Computed values

- TiRuCoGe (space group F-43m, #216), neutral v_{Co} defect, 32-atom cell: DFT-PBEsol mean density of states in a window of roughly ±0.4 eV centred on E_F 0.517 states/eV per atom, near-E_F spin polarization 45.02 %, total spin moment per cell 5.01 Bohr magnetons, maximum atom-resolved spin moment 0.756 Bohr magnetons
- RuCoNi2Al4 (space group Pmm2, #25): PET-OMat-S (machine-learned potential) mean atomic volume 12.4 Å^3/atom
- ordered InP0.5Sb0.5 (space group Pm, #6), neutral Sb_{i} defect, 24-atom cell, from the pure elements: DFT-PBEsol ΔE_f 2.26 eV
- Ti3Ir2PdZnIn2 (space group Amm2): MS2 (remark: doubtful: it includes the strain energy of another functional's geometry) E_f -0.57 eV/atom
- Sr8N4O (space group F-43m, #216), (001) slab, 16.2 Å film: DFT-HSE06 calculated electronic band gap 0.00 eV
- NbCo7 (space group Fm-3m, #225): PBEsol+DMFT maximum long-time d-shell magnetic moment in the paramagnetic phase 0.772 Bohr magnetons, maximum equal-time d-shell moment 1.736 Bohr magnetons
- AgAl (space group P4/mmm, #123), (110) slab, 10.1 Å film: DFT-HSE06 work function Φ 4.32 eV
- Ge (space group P43212, #96), Ag_{Ge} defect (site 1 of 2), 1 in 48: r2SCAN+SOC (remark: doubtful: it includes the strain energy of another functional's geometry) substitution energy E_sub 1.93 eV
- ordered Ta0.2Nb0.8C (space group R-3m, #166), neutral Ta_{Nb} defect (site 1 of 2), 40-atom cell: DFT-r2SCAN mean outward relaxation of the nearest neighbours around the defect -0.015 angstrom, displacement d_max of the most displaced host atom 0.016 angstrom
- In4Al4N2AsP5 (space group Imm2, #44): DFT-PBEsol mean atomic volume 20.1 Å^3/atom
- Ga4Al2P3Sb3 (space group P3m1, #156): DFT-r2SCAN a 4.105 angstrom, c lattice constant 20.20 angstrom
- Pd2NiF8 (space group C2/m): DFT-r2SCAN (remark: not the ground state) E_f -1.61 eV/atom